1. hafnium vanadium antimonide Hf<sub>6</sub>VSb<sub>2</sub> (No. 189): MACE-MPA-0 (machine-learned potential) single-crystal elastic constant C44 70.60 GPa, highest Gamma-point phonon wavenumber of the calculated cell 166.4 1/cm, Poisson's ratio ν<sub>H</sub> in the Hill approximation 0.310, isotropic aggregate V<sub>P</sub> 3.704 km s⁻¹, polycrystalline transverse sound velocity 1.945 km s⁻¹, Debye characteristic temperature from elastic data 234.2 K
2. Be<sub>6</sub>NiZn intermetallic (No. 166): PET-OMat-S (machine-learned potential) single-crystal elastic constant C44 61.52 GPa, Poisson's ratio ν<sub>H</sub> in the Hill approximation 0.303, isotropic aggregate V<sub>P</sub> 7.103 km s⁻¹, polycrystalline transverse sound velocity 3.773 km s⁻¹, Debye characteristic temperature from elastic data 604.7 K